Relaxed structures from a DFT study of randomly placed W atoms on Ni sites in NiSi (Pnma); 12.0 per 100 lattice sites, or 24% of the Ni sites

They can include metastable forms, forms that only their symmetry keeps from distorting, and reference structures, such as a clean host or a free molecule. Many lattices were held, and may come from another functional. Learned potentials proposed many of the starting structures, and made any amorphous part.

A periodic cell (73 Ni, 96 Si and 23 W atoms), relaxed in PBEsol with the lattice free:
192
Lattice="0.0514 6.2005 -11.9925 -10.9453 -6.1615 -5.9269 -10.9865 6.1514 6.0139" pbc="T T T"
Ni -10.9 -0.549 -16.029
Si -12.672 0.734 -15.085
Si -9.078 2.462 -14.57
Si -14.729 2.329 -14.453
Ni -5.394 3.721 -13.868
Ni -16.418 3.951 -13.904
Ni -10.754 0.927 -13.834
Ni -10.842 3.86 -13.795
Ni -8.108 0.899 -13.137
Ni -8.087 3.902 -13.102
Ni -13.642 4.054 -13.079
Ni -13.669 0.728 -13.017
Si -6.409 5.372 -12.466
Si -11.85 -0.627 -12.435
Si -11.881 2.356 -12.441
Si -17.546 5.414 -12.418
Si -6.452 2.366 -12.28
Si -11.836 5.328 -12.286
Si -15.472 3.942 -11.794
Si -9.91 -2.316 -11.629
Si -15.468 0.673 -11.56
Si -9.823 0.839 -11.644
Si -9.833 3.874 -11.567
Si -4.444 3.856 -11.55
W -13.746 2.387 -10.889
Ni -8.225 -0.812 -10.848
Ni -13.692 -0.712 -10.757
Ni -13.664 5.333 -10.762
Ni -8.25 5.486 -10.789
Ni -2.707 5.605 -10.793
Ni -8.251 2.389 -10.744
Ni -19.203 5.321 -10.737
Ni -10.911 2.283 -10.177
W -11.067 -3.788 -10.053
W -10.988 -0.684 -10.062
W -16.508 2.453 -10.135
Ni -10.906 5.304 -10.056
W -5.534 5.49 -10.107
W -16.527 5.339 -9.997
W -5.531 2.408 -9.927
Si -1.637 3.933 -9.531
Si -7.221 0.741 -9.37
Si -18.327 7.004 -9.385
Si -12.557 6.888 -9.332
Si -12.828 0.857 -9.246
Si -12.563 3.832 -9.217
Si -7.307 4.007 -9.224
Si -7.274 6.965 -9.192
Si -12.782 -2.152 -9.115
Si -18.291 3.95 -9.032
Si -9.013 -0.848 -8.694
Si -14.496 5.334 -8.556
Si -3.604 5.387 -8.588
Si -14.571 8.454 -8.607
Si -9.24 8.522 -8.573
Si -14.645 2.406 -8.465
Si -9.185 2.381 -8.537
Si -9.309 5.41 -8.458
Si -14.766 -0.732 -8.421
Si -3.626 2.401 -8.426
Si -20.205 5.435 -8.399
Ni -5.373 0.681 -7.864
W -16.377 6.869 -7.893
Ni -10.85 -2.143 -7.77
W -10.848 0.678 -7.834
Ni -16.354 0.864 -7.777
Ni -5.38 4.116 -7.794
Ni -5.389 6.82 -7.819
Ni -10.877 7.033 -7.799
Ni -10.84 10.055 -7.714
Ni -10.855 3.751 -7.617
Ni -16.341 3.954 -7.648
Ni -8.157 0.685 -7.165
Ni -2.568 3.96 -7.138
Ni -13.631 6.919 -7.066
Ni -8.234 6.965 -7.094
Ni -8.261 10.002 -7.101
Ni -13.745 -2.298 -7.005
W -8.048 -2.265 -7.009
Ni -13.658 0.877 -7.029
Ni -19.164 3.801 -6.969
Ni -8.297 3.927 -7.044
W -13.571 10.097 -7.004
W -13.535 3.893 -6.821
Si -6.39 2.391 -6.677
Si -11.866 -3.827 -6.57
Si -6.419 8.466 -6.611
Si -12.06 -0.813 -6.26
Si -6.364 -0.662 -6.312
Si -17.409 2.361 -6.301
Si -6.545 5.415 -6.341
Si -11.843 5.545 -6.292
Si -11.945 8.437 -6.305
Si -11.832 11.699 -6.291
Si -11.869 2.216 -6.155
Si -17.476 5.408 -6.248
Si -4.45 0.73 -5.718
Si -4.415 3.991 -5.677
Si -9.843 -5.386 -5.606
Si -15.552 -2.346 -5.55
Si -15.437 0.752 -5.565
Si -9.961 6.969 -5.593
Si -9.951 -2.249 -5.546
Si -9.982 0.539 -5.452
Si -15.461 6.948 -5.52
Si -10.016 10.099 -5.468
Si -15.493 3.896 -5.377
Si -9.949 3.937 -5.327
W -8.14 2.221 -4.921
W -8.151 8.539 -4.853
W -13.636 -3.897 -4.82
Ni -8.258 -3.796 -4.792
Ni -13.825 -0.876 -4.815
Ni -8.151 -0.719 -4.764
Ni -19.177 2.234 -4.77
Ni -13.779 2.191 -4.806
W -2.653 2.303 -4.838
Ni -8.225 5.53 -4.791
Ni -13.728 5.566 -4.773
Ni -13.684 8.41 -4.706
Ni -16.487 -0.742 -4.159
W -5.577 2.322 -4.198
W -11.12 -3.842 -4.102
Ni -5.475 -0.641 -4.134
Ni -16.511 2.227 -4.096
Ni -10.92 2.172 -4.072
Ni -5.505 5.346 -4.095
Ni -10.972 5.584 -4.11
Ni -11.008 8.405 -4.099
Ni -11.074 -0.928 -4.009
Ni -16.504 5.464 -4.032
Si -12.747 3.85 -3.591
Si -7.065 -2.327 -3.461
Si -12.701 0.723 -3.422
Si -18.092 3.793 -3.364
Si -18.141 0.778 -3.255
Si -7.293 3.971 -3.317
Si -12.727 6.935 -3.278
Si -12.806 -2.214 -3.17
Si -7.255 0.638 -3.211
Si -1.752 0.633 -3.231
Si -7.194 6.895 -3.242
Si -14.741 2.276 -2.674
Si -14.801 -0.787 -2.647
Si -9.247 -0.847 -2.583
Si -3.811 -0.826 -2.614
Si -14.665 5.39 -2.585
Si -9.147 5.56 -2.55
Si -9.274 8.48 -2.552
Si -9.141 2.176 -2.537
Si -20.144 2.323 -2.515
Si -3.682 2.28 -2.517
W -10.881 3.899 -2.008
Ni -5.416 0.792 -1.92
Ni -5.473 3.825 -1.87
Ni -10.958 6.824 -1.864
Ni -10.952 10.075 -1.944
Ni -16.412 0.74 -1.815
Ni -10.946 0.742 -1.814
Ni -16.328 3.888 -1.799
Ni -13.696 3.741 -1.262
Ni -8.234 3.885 -1.201
Ni -8.236 0.566 -1.101
Ni -2.695 0.638 -1.117
W -13.642 0.741 -1.057
Ni -19.079 0.91 -1.061
Ni -13.638 6.933 -1.104
Ni -8.145 7.078 -1.112
Si -6.537 2.272 -0.562
Si -11.879 8.487 -0.572
Si -6.451 5.409 -0.507
Si -11.803 2.361 -0.402
Si -12.054 5.358 -0.394
Si -17.343 2.301 -0.319
Si -4.532 0.727 0.22
Si -10.003 6.979 0.268
Si -15.579 0.608 0.363
Si -10.011 0.631 0.435
Si -10.055 3.915 0.413
Si -15.416 3.888 0.466
W -13.692 2.215 1.064
W -8.307 2.268 1.099
W -8.278 5.444 1.098
Ni -13.706 5.399 1.163
Ni -16.444 2.162 1.825
Ni -5.523 2.184 1.801
Ni -11.021 2.267 1.85
Ni -11.008 5.525 1.867
Si -7.239 3.835 2.636
Si -12.611 3.902 2.665
Si -9.196 5.392 3.46
Ni -10.858 6.859 4.125

A periodic cell (73 Ni, 96 Si and 23 W atoms), relaxed in PBEsol with the lattice free:
192
Lattice="-0.0149 -0.0039 -11.9632 -10.9822 -9.2443 -0.0167 -10.9931 9.2521 -0.0101" pbc="T T T"
Si -4.557 -2.249 -11.658
Si -4.635 0.708 -11.658
Si -9.958 3.823 -11.66
Si -9.968 7.028 -11.712
Si -9.925 -2.302 -11.624
Si -15.534 -2.222 -11.552
Si -4.569 3.748 -11.649
Si -15.495 3.905 -11.617
Si -9.861 -5.43 -11.53
Si -20.952 0.733 -11.547
Si -10.011 0.828 -11.534
Si -15.547 0.797 -11.32
W -13.774 -3.859 -11.157
Ni -13.637 -0.903 -10.92
Ni -8.338 -0.715 -10.857
Ni -2.842 2.245 -10.859
Ni -13.762 2.373 -10.895
Ni -13.821 5.447 -10.891
Ni -8.303 5.504 -10.906
Ni -8.303 -3.769 -10.792
Ni -19.246 -0.783 -10.823
Ni -2.934 -0.696 -10.842
Ni -19.271 2.232 -10.821
Ni -8.329 2.211 -10.841
Ni -10.911 -3.846 -10.25
Ni -16.578 -3.965 -10.188
Ni -10.962 -0.824 -10.154
Ni -11.074 2.455 -10.153
W -11.151 5.5 -10.205
Ni -10.918 -6.981 -10.091
Ni -16.595 -0.813 -10.06
Ni -5.631 -0.738 -10.138
Ni -16.542 2.469 -10.071
Ni -11.016 8.394 -10.13
W -5.618 -3.753 -10.014
W -5.623 2.234 -9.993
Si -12.741 -5.436 -9.542
Si -1.673 0.736 -9.462
Si -12.694 0.753 -9.529
Si -7.416 3.881 -9.518
Si -7.294 -5.453 -9.381
Si -18.166 -2.356 -9.379
Si -12.605 -2.407 -9.447
Si -18.248 0.76 -9.435
Si -12.835 3.891 -9.382
Si -13.037 7.047 -9.441
Si -7.334 -2.146 -9.32
Si -7.375 0.704 -9.273
Si -14.641 -0.941 -8.872
Si -14.696 -3.78 -8.81
Si -14.694 2.413 -8.756
Si -9.218 5.362 -8.718
Si -9.194 -3.736 -8.604
Si -20.172 -0.838 -8.64
Si -3.839 -0.668 -8.581
Si -3.601 2.22 -8.633
Si -9.407 2.332 -8.606
Si -9.174 -7.028 -8.549
Si -9.311 -0.736 -8.532
Si -14.873 5.413 -8.44
W -10.915 -5.38 -7.952
W -11.07 6.912 -7.987
Ni -10.922 -8.599 -7.908
Ni -16.374 -2.263 -7.874
W -16.338 0.705 -7.866
Ni -10.991 0.71 -7.88
W -5.484 3.776 -7.852
Ni -10.882 -2.339 -7.783
Ni -5.547 -2.107 -7.812
Ni -16.536 3.695 -7.76
Ni -10.993 3.981 -7.817
Ni -5.481 0.809 -7.745
Ni -8.148 -5.356 -7.171
Ni -19.171 0.671 -7.182
W -13.808 0.66 -7.166
Ni -8.287 6.819 -7.152
W -13.669 -5.286 -7.103
W -13.587 -2.355 -7.078
Ni -8.252 -2.254 -7.095
Ni -2.8 -2.299 -7.146
Ni -2.722 0.807 -7.093
Ni -8.314 0.884 -7.104
W -8.174 3.909 -7.059
W -13.702 3.854 -7.008
Si -6.496 -3.823 -6.484
Si -11.886 -7.097 -6.402
Si -17.568 -0.862 -6.362
Si -6.585 -0.669 -6.376
Si -1.147 -0.723 -6.363
Si -11.927 2.24 -6.437
Si -17.401 -3.697 -6.338
Si -11.83 -0.779 -6.291
Si -17.559 2.254 -6.311
Si -11.723 -3.846 -6.228
Si -6.508 2.193 -6.211
Si -12.062 5.494 -6.204
Si -4.612 -2.278 -5.669
Si -20.848 0.668 -5.662
Si -10.14 7.078 -5.683
Si -9.883 -5.431 -5.644
Si -15.552 -2.15 -5.588
Si -9.942 0.82 -5.56
Si -4.449 0.786 -5.566
Si -10.198 3.791 -5.612
Si -9.895 -2.29 -5.448
Si -15.551 0.706 -5.401
Si -15.568 3.804 -5.429
Si -4.64 3.781 -5.415
Ni -13.687 -6.772 -4.886
Ni -8.235 -3.817 -4.896
Ni -19.272 -0.968 -4.86
Ni -2.955 -0.865 -4.931
Ni -13.696 2.123 -4.922
Ni -8.276 -6.953 -4.797
W -13.765 -3.827 -4.829
Ni -13.665 -0.883 -4.843
Ni -8.247 -0.749 -4.813
Ni -8.359 2.401 -4.798
W -8.442 5.429 -4.822
Ni -13.871 5.563 -4.746
Ni -16.478 -3.692 -4.161
Ni -5.519 -3.743 -4.195
Ni -5.621 -0.728 -4.162
Ni -11.059 8.529 -4.162
W -10.961 -7.06 -4.051
Ni -10.945 -3.99 -4.067
Ni -10.874 -0.67 -4.096
Ni -5.574 2.127 -4.101
Ni -16.671 2.211 -4.139
Ni -11.016 2.26 -4.129
Ni -16.585 -0.83 -4.05
W -11.029 5.479 -3.931
Si -1.946 0.685 -3.599
Si -12.799 3.777 -3.579
Si -7.256 -5.323 -3.513
Si -18.291 0.653 -3.465
Si -7.238 -2.317 -3.432
Si -12.686 0.705 -3.414
Si -7.304 0.819 -3.373
Si -7.286 3.844 -3.392
Si -12.853 7.121 -3.372
Si -18.198 -2.334 -3.256
Si -12.523 -2.255 -3.326
Si -12.639 -5.426 -3.223
Si -14.673 2.315 -2.885
Si -14.668 -0.926 -2.775
Si -3.731 2.249 -2.752
Si -20.197 -0.848 -2.669
Si -3.945 -0.774 -2.651
Si -9.227 -3.884 -2.593
Si -9.19 -0.704 -2.558
Si -9.305 2.344 -2.581
Si -14.726 5.502 -2.561
Si -9.024 -6.938 -2.509
Si -14.55 -3.713 -2.357
Si -9.189 5.427 -2.331
W -16.421 3.82 -1.977
W -5.382 3.913 -2.008
W -11.019 -8.497 -1.914
Ni -5.548 -2.392 -1.908
Ni -10.782 -2.249 -1.892
Ni -5.526 0.863 -1.882
Ni -11.048 3.799 -1.902
Ni -11.026 7.162 -1.885
Ni -10.79 -5.546 -1.782
Ni -16.43 -2.284 -1.803
W -16.339 0.724 -1.82
Ni -10.947 0.815 -1.836
Ni -13.686 3.742 -1.282
Ni -13.647 -5.653 -1.17
Ni -8.195 -2.331 -1.194
Ni -2.766 -2.116 -1.157
Ni -19.194 0.655 -1.171
W -2.642 0.735 -1.164
Ni -8.166 -5.326 -1.148
Ni -19.137 -2.191 -1.09
Ni -13.571 -2.057 -1.15
W -13.803 0.759 -1.118
Ni -8.245 0.842 -1.142
Ni -8.2 3.778 -1.118
Si -11.815 -3.874 -0.603
Si -12.13 5.466 -0.632
Si -6.587 -0.764 -0.501
Si -6.493 -3.841 -0.37
Si -11.828 -0.762 -0.409
Si -6.512 2.334 -0.394
Si -11.963 2.37 -0.401
Si -6.533 5.416 -0.415
Si -17.462 -0.799 -0.27
Si -17.521 2.332 -0.324
Si -11.896 -6.884 -0.209
Si -1.018 -0.857 -0.188

A periodic cell (73 Ni, 96 Si and 23 W atoms), relaxed in PBEsol with the lattice free:
192
Lattice="5.4206 0.037 -11.9111 10.9574 6.226 5.9865 5.4534 -12.4626 0.058" pbc="T T T"
W 8.078 -0.859 -10.788
Ni 7.961 -6.741 -10.743
Ni 7.993 -3.783 -10.705
W 10.878 -10.094 -10.023
W 10.627 -7.094 -9.961
W 5.459 -0.725 -9.984
Ni 10.99 -3.992 -9.939
Si 8.768 -8.609 -9.617
Si 14.619 -8.518 -9.38
Si 9.08 -5.266 -9.3
Si 9.293 -2.418 -9.287
Si 9.24 0.823 -9.311
Si 12.549 -7.073 -8.456
Si 7.062 -6.891 -8.523
Si 7.18 -3.801 -8.511
Si 12.529 -0.705 -8.519
Si 12.81 -10.049 -8.434
Si 12.716 -3.96 -8.345
Si 7.379 -0.793 -8.34
Ni 10.972 0.925 -7.864
Ni 10.904 -5.396 -7.797
Ni 11.012 -2.394 -7.842
W 5.495 0.866 -7.849
W 16.373 -8.408 -7.747
Ni 5.544 -2.288 -7.727
Ni 11.008 -8.757 -7.587
Ni 16.441 -5.506 -7.634
W 8.295 -8.602 -7.168
Ni 13.689 3.98 -7.173
Ni 8.251 -5.473 -7.112
Ni 13.671 -2.173 -7.121
Ni 13.655 0.781 -7.132
Ni 13.708 -5.629 -6.995
Ni 8.309 -2.4 -7.028
Ni 8.242 0.897 -7.009
W 13.836 -8.473 -6.891
Si 9.923 -0.752 -6.48
Si 10.003 -6.984 -6.351
Si 9.958 -3.89 -6.393
Si 15.252 2.36 -6.437
Si 15.343 5.501 -6.379
Si 15.286 -3.96 -6.254
Si 4.525 -0.84 -6.344
Si 10.01 2.25 -6.254
Si 15.337 -0.678 -6.215
Si 9.966 -10.12 -6.023
Si 15.477 -6.854 -5.999
Si 6.526 -8.489 -5.552
Si 11.903 -5.475 -5.629
Si 6.53 -5.373 -5.631
Si 12.017 -2.301 -5.631
Si 11.964 0.838 -5.633
Si 17.18 3.815 -5.644
Si 6.547 -2.377 -5.511
Si 17.274 0.935 -5.525
Si 11.979 3.905 -5.516
Si 17.412 -5.546 -5.432
Si 6.469 0.814 -5.44
Si 11.907 -8.514 -5.321
Si 17.186 -2.318 -5.248
Ni 8.194 -3.951 -4.855
Ni 8.21 -6.92 -4.804
Ni 19.001 -4.119 -4.804
Ni 8.11 -0.718 -4.83
Ni 13.626 -0.63 -4.802
Ni 13.648 2.378 -4.778
Ni 8.154 -10.214 -4.695
Ni 19.095 -7.059 -4.673
Ni 13.57 -6.92 -4.67
Ni 13.626 -4.026 -4.738
Ni 8.143 2.334 -4.697
W 5.327 -6.889 -4.077
Ni 5.474 -3.946 -4.117
W 10.892 -3.811 -4.063
Ni 5.477 -0.843 -4.099
W 10.838 -0.766 -4.092
Ni 10.88 -6.857 -4.049
Ni 16.235 -3.983 -4.002
Ni 16.287 -0.6 -4.017
W 10.862 2.274 -3.957
Ni 16.274 2.479 -4.047
Ni 10.927 -10.088 -3.915
Ni 16.47 -7.098 -3.877
Si 9.23 -8.513 -3.386
Si 3.756 -2.379 -3.437
Si 8.963 -2.302 -3.428
Si 14.658 -2.286 -3.428
Si 3.785 0.732 -3.368
Si 14.588 -8.482 -3.294
Si 9.168 -5.458 -3.297
Si 14.703 -5.54 -3.257
Si 14.687 0.929 -3.338
Si 19.894 -5.472 -3.239
Si 9.025 0.724 -3.237
Si 14.6 3.872 -3.235
Si 7.203 -3.91 -2.651
Si 1.786 -0.984 -2.698
Si 12.814 -3.967 -2.558
Si 17.967 -3.956 -2.576
Si 12.792 -0.588 -2.63
Si 7.204 -6.977 -2.533
Si 12.603 -6.91 -2.46
Si 7.068 -0.83 -2.475
Si 7.194 2.363 -2.499
Si 7.343 -9.997 -2.446
Si 12.648 2.301 -2.39
Si 18.12 -7.039 -2.203
Ni 5.501 -8.622 -1.892
Ni 16.39 -2.361 -1.851
W 10.991 -2.286 -1.909
Ni 5.505 0.832 -1.851
Ni 16.469 0.999 -1.859
Ni 10.991 -8.531 -1.802
Ni 5.5 -5.27 -1.785
Ni 5.522 -2.497 -1.778
Ni 10.857 3.958 -1.79
Ni 16.379 -5.487 -1.708
Ni 11.003 -5.321 -1.737
Ni 10.864 0.6 -1.748
Ni 2.877 0.579 -1.199
Ni 13.619 -8.538 -1.075
Ni 8.303 -8.356 -1.102
W 2.834 -2.453 -1.061
Ni 8.166 -2.406 -1.15
Ni 8.104 0.764 -1.088
Ni 13.766 0.79 -1.097
Ni 13.721 3.746 -1.057
W 8.269 -5.394 -0.99
Ni 13.72 -5.361 -1.01
Ni 19.146 -5.233 -1.044
W 13.69 -2.211 -1.011
Si 9.924 -10.074 -0.476
Si 4.457 -6.839 -0.497
Si 4.642 -0.805 -0.451
Si 15.629 -0.644 -0.537
Si 9.864 2.29 -0.513
Si 15.329 -7.011 -0.355
Si 10.03 -6.981 -0.304
Si 15.44 -3.861 -0.297
Si 9.788 -0.779 -0.272
Si 15.442 2.368 -0.299
Si 9.925 -3.79 -0.202
Si 4.536 -3.947 -0.136
Si 6.365 -11.784 0.157
Si 6.399 -8.474 0.22
Si 11.832 3.772 0.324
Si 11.987 -5.404 0.448
Si 6.399 0.821 0.404
Si 11.824 0.805 0.375
Si 11.921 -8.526 0.487
Si 6.445 -5.542 0.532
Si 6.55 -2.448 0.528
Si 11.779 -2.299 0.536
Si 17.275 -5.309 0.56
W 13.563 5.461 1.005
W 8.059 -10.183 1.074
Ni 13.631 -7.043 1.127
Ni 8.029 -0.695 1.145
W 13.755 -0.679 1.14
Ni 8.161 2.293 1.11
Ni 13.548 2.306 1.136
Ni 8.112 -7.153 1.179
Ni 13.581 -3.752 1.227
Ni 8.151 -3.937 1.36
Ni 16.28 -7.156 1.76
Ni 5.461 -0.781 1.803
Ni 10.808 2.317 1.82
Ni 5.468 2.364 1.787
Ni 10.971 -6.889 1.897
Ni 16.375 -3.616 1.865
Ni 10.902 -0.733 1.929
W 10.798 -3.932 2.12
Si 14.659 -5.424 2.368
Si 9.199 3.875 2.504
Si 9.056 -2.19 2.577
Si 9.182 0.77 2.568
Si 9.124 -5.672 2.699
Si 14.579 -2.348 2.812
Si 14.637 1.049 2.777
Si 12.774 -6.915 3.345
Si 7.24 2.338 3.35
Si 12.481 2.276 3.377
Si 12.825 -4.003 3.479
Si 12.73 -0.654 3.47
W 16.551 -5.486 3.818
Ni 10.877 0.668 4.142
Ni 10.888 3.934 4.076
W 11.009 -2.367 4.206
Ni 13.75 -5.496 4.858
Ni 13.684 0.935 4.943
W 13.685 -2.344 5.169
Si 15.467 -4.037 5.507
